Simulation summary

Crystal; Symmetry; Case; Theory; Remark; E_f [eV]
InGa2AlO6; R3; neutral In-on-Al antisite, 40-atom cell, from the pure elements; DFT (r2SCAN); -; 4.32
TiAl3O6; R3; neutral aluminum vacancy (site 3 of 3), 40-atom cell, from the pure elements; r2SCAN+D3(BJ); doubtful: it includes the strain energy of another functional's geometry; 1.38
ordered Hf0.5Zr0.5O2; P2_1/m; neutral hafnium vacancy, 24-atom cell, from the pure elements; DFT (PBEsol); -; 16.91
ordered Ge0.7Si0.3; R3m; neutral germanium vacancy (site 5 of 7), 30-atom cell, Si-rich; DFT (LDA); doubtful: it includes the strain energy of another functional's geometry; 2.80
MoVS2Se2; P3m1; neutral sulfur vacancy (next to 3 Mo), 24-atom cell, from the pure elements; DFT (LDA); doubtful: it includes the strain energy of another functional's geometry; 3.85
Hf2NbTi3C6; C2/m; neutral carbon vacancy (next to 2 Hf, 1 Nb and 3 Ti), 24-atom cell, from the pure elements; DFT (PBEsol); doubtful: it includes the strain energy of another functional's geometry; 1.10
WN; P-3m1; neutral interstitial hydrogen, 36-atom cell, W-rich; DFT (PBEsol); -; 1.84
Pt2Si; P31m; neutral silicon vacancy (site 2 of 2), 27-atom cell, Si-rich; PET-OMAD-S (machine-learned potential); -; 2.73
HfSnGe2Si2N8; P1; neutral silicon vacancy (site 2 of 2), 28-atom cell, from the pure elements; DFT (r2SCAN); -; 9.13
MgHgSeTe; R3m; neutral magnesium-on-tellurium antisite defect, 28-atom cell, from the pure elements; DFT (r2SCAN); doubtful; 1.42
CV2; P-3m1; neutral interstitial oxygen, 27-atom cell, V-rich; DFT (PBEsol); doubtful; -3.34
Zn4ZrP2As2; P4/mmm; neutral As vacancy (4-fold site), 36-atom cell, from the pure elements; DFT (PBEsol); -; 2.87
delta3-MoN; -; neutral interstitial hydrogen, 32-atom cell, N-rich; DFT (LDA); doubtful: it includes the strain energy of another functional's geometry; 1.72
SnGeSi; P3m1; neutral tin vacancy (next to 4 Ge), 24-atom cell, from the pure elements; SCAN; doubtful: it includes the strain energy of another functional's geometry; 2.65
trigonal Mg3Sb2; -; neutral interstitial lithium, 45-atom cell, Mg-rich; r2SCAN+D3(BJ); -; 0.10
Se; P3_121; neutral interstitial oxygen, 27-atom cell, from the pure elements; PW91; doubtful: it includes the strain energy of another functional's geometry; 0.29
TiSiC2; P3m1; neutral titanium vacancy (site 3 of 4), 48-atom cell, from the pure elements; DFT (PBE); -; 7.18
ScBi2FeO6; R3; neutral oxygen vacancy (site 1 of 2), 30-atom cell, from the pure elements; DFT (PBEsol); not the ground state; 3.98
TiPt8; I4/mmm; neutral titanium-on-platinum antisite defect (next to 11 Pt and 1 Ti), 27-atom cell, Pt-rich; DFT (r2SCAN); doubtful: it includes the strain energy of another functional's geometry; 1.40
HfSiO4; Cmmm; neutral O vacancy (next to 2 Si), 24-atom cell, from the pure elements; MACE-MPA-0 (machine-learned potential); -; 5.68
Cd2SSe; R-3m; neutral Cd interstitial, 28-atom cell, from the pure elements; SevenNet-0 (machine-learned potential); -; 1.52
InGa3Sb4; P-43m; neutral Sb vacancy, 32-atom cell, from the pure elements; PET-OMAD-S (machine-learned potential); -; 2.31
θ-CuGa2; -; neutral copper vacancy, 24-atom cell, Ga-rich; DFT (LDA); doubtful: it includes the strain energy of another functional's geometry; 0.37
NiGa2S4; -; neutral gallium vacancy in a sheet, 28-atom cell, from the pure elements; DFT (r2SCAN); -; 4.09